{"compound": "TiO2", "space_group": "Pnma", "system": "+2% biaxial strain in the (010) plane", "method": "PBE", "longest distance from Ti to its first shell of neighbours [Å]": 2.040, "strain normal to the (010) plane [%]": -1.594}
{"compound": "TiNbAl6", "space_group": "C2/m", "system": "+1% biaxial strain in the (100) plane", "method": "LDA", "longest distance from Ti to its first shell of neighbours [Å]": 2.868, "strain normal to the (100) plane [%]": -0.390}
{"compound": "HfWTi2O8", "space_group": "Pmm2, orthorhombic", "system": "-0.75% biaxial strain in the (001) plane", "method": "PBEsol", "longest distance from Ti to its first shell of neighbours [Å]": 2.017, "strain normal to the (001) plane [%]": 1.261}
{"compound": "ordered Hf0.5Ti0.5Si", "space_group": "P21/m, monoclinic", "system": "-1.6% uniaxial strain along [001]", "method": "PBEsol", "longest distance from Ti to its first shell of neighbours [Å]": 2.808, "mean transverse strain [%]": 0.464}